Calculated properties

* Si(001)-(2×1):H at an in-plane strain of +1.5%, reaction Si3H8(g) + H* → SiH3* + Si2H6(g) (exchange with a surface group; the molecule's Si atom gives one of its own H atoms to the leaving group, and takes the surface's) at a surface Si atom, 2.44 nm² simulation cell: HSE06-D3(BJ)//r2SCAN+rVV10 (remark: not checked against measurements) adsorption energy before reaction (negative if bound) -0.67 eV, reaction energy (from the separated reactants to the separated products) -0.32 eV, reaction energy (from the separated reactants to the adsorbed products, before desorption) -0.69 eV, desorption energy of the gaseous product 0.37 eV
* hydroxylated α-cristobalite SiO2(101) with 4.9 single silanols per nm², reaction O-AlCl2* + NH3 → O-AlCl(NH2)* + HCl (co-reactant's ligand exchange; following O-H* + AlCl3 → O-AlCl2* + HCl; the grafted Al is bonded to one O and one OH of the surface), 1.63 nm² simulation cell: rev-vdW-DF2//r2SCAN+rVV10 (remark: not checked against measurements) adsorption energy before reaction (negative if bound) -0.86 eV, reaction energy (from the separated reactants to the separated products) 0.67 eV